Task: estimate the RPBE result for the Σ9 (11 11 -1)/(-1-11)[1-10] asymmetric tilt grain boundary in fcc Al (remark: not checked against measurements).
Answer: work of separation per unit area 1.19 J/m2

Task: estimate the PBEsol on r²SCAN geometries result for the Sn(Si) defect in WSi2 in I4/mmm (chemical potentials bounded by the elemental phases or spontaneous vacancy formation, competing compounds not considered) (remark: not checked against measurements; may not be converged with the cell's size).
Answer: dissolution energy of Sn from bulk Sn (W-rich) 1.66 eV and dissolution energy of Sn from bulk Sn (Si-rich) 2.33 eV

Task: estimate the RPBE result for the asymmetric 35.4° grain boundary (1 -4 1)/(-11 -4 5) (Σ27) in fcc Rh (remark: not checked against measurements).
Answer: interfacial energy of the grain boundary 1.48 J/m2

Q: What does DFT-HSE06 give for the V(C)-V(C) complex in 4H-SiC (C(k) and C(k) sites, total magnetization 0 μ_B (q = 0) and 1 μ_B (q = -1)) (remark: such barriers missed their lab check, and real ones can be far lower)?
A: The Marcus activation energy for electron capture by the defect in charge state 0 is 0.05 eV and the Marcus activation energy for hole capture by the defect in charge state -1 is 2.07 eV.

Task: estimate the DFT-HSE06 result for La,Ge-codoped t-Hf0.5Zr0.5O2 (P42/nmc) with 12.5% La and 6.25% Ge on the cation sublattice and 3.12% of O sites vacant for charge compensation (fully relaxed Hf13Zr13La4Ge2O62 supercell, one special quasi-random structure) (remark: not checked against measurements; the tetragonal cell is distorted, and is tetragonal only on average).
Answer: mean high-frequency relative permittivity 4.42

Q: What does r²SCAN-D4/SMD//B3LYP-D4 give for H3O⁺-mediated Si–N hydrolysis in the SiN_x cluster model Si(NH2)2F-NHSiH3 in aqueous acid (associative attack at 1 molar etchant, with 4 more water molecules included explicitly) (remark: this method missed its lab check)?
A: The G_rel of the reactant complex (RC) at 25 °C, with the infinitely separated reactants set to zero is -3.8 kJ/mol, the ΔG of TS1 for Si-O bond formation at 25 °C with respect to the separate reactants is 13.5 kJ/mol, the free energy of intermediate 1 (adduct) at 25 °C with respect to the separated reactants is -25.7 kJ/mol, the Gibbs free energy of TS3 (H transfer) relative to the separated reactants at 25 °C is -29.7 kJ/mol, the Gibbs free energy of the third intermediate (adduct) relative to the separated reactants at 25 °C is -53.5 kJ/mol and the Gibbs free energy of the fourth transition state (Si-N bond cleavage) relative to the separated reactants at 25 °C is -21.9 kJ/mol.

Task: estimate the RPBE//rev-vdW-DF2 result for the reaction Ir(MeCp)(cod)(g) + 14 NH3(g) → Ir(s) + 14 HCN(g) + 47/2 H2(g) (cod: 1,5-cyclooctadiene) (remark: this method missed its lab check, putting depositions too far uphill).
Answer: ΔE_elec of reaction 27.96 eV, free energy change of the reaction at 200 °C, 1 bar of each gas 7.86 eV, free energy change of the reaction at 300 °C, 1 bar of each gas 4.80 eV and free energy change of the reaction at 400 °C, 1 bar of each gas 1.69 eV

Task: estimate the r²SCAN+SOC + Boltzmann transport with a constant mean free path result for TaNiB2 in Pnma (r2SCAN structure, axes b < a < c) (remark: the same calculation in r2SCAN missed its lab check; so anisotropic that a polycrystal's value can lie far from the mean).
Answer: apparent carrier density 1/(e·abs(⟨RH⟩)) at 295 K 1.66 ×10²² cm⁻³ and Hall mobility per nm of mean free path at 295 K 1.61 cm2/V·s

Task: estimate the DFT-r2SCAN result for Se solute atom at an Ru lattice site, coherent TB on (111), in Ru in Fm-3m (remark: this method missed its lab check; the reference site may not be converged).
Answer: change in fault energy per 1% of sites, estimated for a dilute random solid solution 21.8 mJ/m²

Q: What does ωB97M-V//PBE0-D3(BJ) give for the gas-phase reaction InCl2(NEt2) → InHCl2 + EtN=CHMe (remark: not checked against measurements)?
A: The single-step enthalpy barrier at 298 K is 140.4 kJ/mol, the single-step barrier height in Gibbs free energy at 298 K and 1 bar is 145 kJ/mol, the single-step barrier height in Gibbs free energy at 500 K and 1 bar is 147 kJ/mol and the single-step barrier height in Gibbs free energy at 700 K and 1 bar is 148 kJ/mol.

Q: What does DFT-PBEsol give for P on Mg's site in MgO in Fm-3m (charge +1)?
A: The d_P–O (3 nearest O) is 1.78 Å, the P–O bond-stretching force constant (3 nearest O neighbours) is 4.9 eV/Å², the distance from P to each of its 4th through 6th closest O neighbors is 2.42 Å and the P–O stretching force constant for the 4th to 6th nearest O atoms is -0.6 eV/Å².

Q: What does DD-PBE0 on HSE06 geometries give for the Mg(Ti) defect in tetragonal SrTiO3 in I4/mcm (charge -1, spin 1/2, about C1 symmetry, nucleus: Ti with 6 O at 1.87 to 2.08 Å, 1.95 Å from the atom with the most spin) (remark: this charge is never the stable one; some of the distortion may be the host's own)?
A: The isotropic HFCC of titanium-47 is 4.17 MHz, the A_dip(⁴⁷Ti) (A∥ = A_iso + 2A_dip) is -0.20 MHz, the quadrupole coupling constant eQV_zz/h for titanium-47 is 22.4 MHz and the Voronoi spin population of the atom is -0.035 electrons.

Q: What does DFT-r2SCAN give for an O atom (of a hydroxyl; neighbours Zn at 2.07 Å (which has 5 O), In at 2.30 Å (5 O); H at 0.971 Å; 0.97 Å from the defect) at interstitial H (charge -1; as a hydroxyl; nearest metals Zn at 2.4 Å, Ga at 2.4 Å, Zn at 2.5 Å, In at 2.7 Å and In at 2.8 Å) in amorphous InGaZnO4 (remark: such values missed their lab check; a learned potential made the glass; metals trap two of the electrons, and in HSE06 such forms are almost never as stable as charge +1)?
A: The ¹⁷O quadrupole coupling C_Q (eQV_zz/h) is -5.98 MHz and the EFG tensor asymmetry is 0.53.

Task: estimate the r²SCAN ΔSCF on r²SCAN+rVV10 geometries result for a C atom (bonded to 2 H, N and C) of intact adsorbed BuNH2 on adsorbate-free Mo (110) facet (θ = 0.89 nm⁻²) (remark: its lab check passed, but had no case like this).
Answer: Fermi-referenced C 1s XPS binding energy calibrated to a single measured peak 286.10 eV

Task: estimate the B2GP-PLYP-D3(BJ)//ωB97X-D3(BJ) result for Cl atom loss from gaseous OsOCl2 to form OsOCl (remark: not checked against measurements; includes a large, rough spin-orbit shift).
Answer: BDE(0 K) 3.79 eV

Task: estimate the r²SCAN + Boltzmann transport with a constant mean free path result for LaNi2In in Pmma (r2SCAN structure, axes b < a < c) (remark: not checked against measurements).
Answer: relative resistivity change in a transverse magnetic field (orbital effect, averaged over three axes, B times mean free path of 100 T nm) 2.2 %, relative resistivity change in a transverse magnetic field (orbital effect, averaged over three axes, B times mean free path of 1000 T nm) 54 %, longitudinal orbital magnetoresistance Δρ/ρ at Bℓ = 100 T nm, averaged over three axes 1.1 % and longitudinal orbital magnetoresistance Δρ/ρ at Bℓ = 1000 T nm, averaged over three axes 19 %